An O atom (in HO2; bonded to O, and to 3 La of the surface) of the adsorbed product of the step OH* + H2O2 → OOH* + H2O on hydroxylated (0001) slab of hexagonal La2O3 (OH coverage: 10.0 nm⁻²) (coverage 0.83 per nm²) was studied in r2SCAN+rVV10 (remark: one of several forms of this termination; the surface is metastable, as it has a lower form; the product may have lower forms), where its O–O bond length equals 1.47 Å, its shortest O(adsorbate)–La(surface) bond length equals 2.56 Å, its maximum O–La bond distance to the substrate equals 2.74 Å and its vertical position with respect to the top non-H surface atom prior to adsorption equals -0.3 Å. Within r2SCAN+rVV10, an O atom (in C12H14O3Y; bonded to O and C; one of 2 alike) of the adsorbed product of the step O-Y(MeCp)2* + O3 → O-Y(MeCp)(MeCpO3)* (earlier: Y(MeCp)3 binds at O-H and loses MeCp as MeCpH) on α-cristobalite SiO2(101) slab with single (Q3) silanols at a coverage of 4.9 nm⁻² (coverage 0.61 per nm²) (remark: the product may have lower forms) is found to have an O–O bond length of 1.43 Å, an O–C bond length of 1.45 Å and a vertical position with respect to the top non-H surface atom prior to adsorption of 1.2 Å. Chlorine incorporated on the oxygen sublattice paired with the oxygen self-interstitial in monoclinic zirconium dioxide (charge +1, at a 3-fold site of O, C1 symmetry) was studied in PBEsol at r2SCAN's lattice, where its O–O bond length at the defect equals 1.477 Å. Within PBEsol at r2SCAN's lattice, silicon incorporated on the indium sublattice paired with the oxygen self-interstitial in cubic indium(III) oxide (charge +2, C1 symmetry) is found to have an O–O bond length at the defect of 1.376 Å and a mean Si–O distance (defect Si to 3 O neighbours) of 1.775 Å.